Computed values

According to DFT-HSE06, the Ga–C complex (GaZr–CO) in monoclinic O₂Zr (charge +2, spin 1/2, on the O site with 3 Zr at a mean 2.09 Å, about C1 symmetry, nucleus: Zr with 7 O at 2.05 to 2.30 Å, 3.47 Å from the atom with the most spin) (remark: the isotropic part is numerically unsure by about 3 MHz; the isotropic part lacks core polarization) has a ⁹¹Zr principal hyperfine coupling constant of smallest magnitude of -11.1 MHz, an intermediate-magnitude principal value of the ⁹¹Zr hyperfine tensor of -12.1 MHz and an A(⁹¹Zr) principal value (largest in magnitude) of -16.1 MHz.
According to DFT-HSE06, La on Zr's site next to N on O's site in HfZrO4 [Pc] (polar orthorhombic phase, Hf and Zr in alternate (001) planes, charge +1, spin 1/2, on the O site with 2 Hf and 2 Zr at a mean 2.19 Å, about C1 symmetry, nucleus: Zr with 6 O at 1.97 to 2.25 Å and 1 N at 2.17 Å, 2.17 Å from the atom with the most spin) (remark: the isotropic part is numerically unsure by about 3 MHz; the isotropic part lacks core polarization) has a ⁹¹Zr principal hyperfine coupling constant of smallest magnitude of 5.62 MHz, an intermediate-magnitude principal value of the ⁹¹Zr hyperfine tensor of 5.77 MHz and an A(⁹¹Zr) principal value (largest in magnitude) of 6.85 MHz.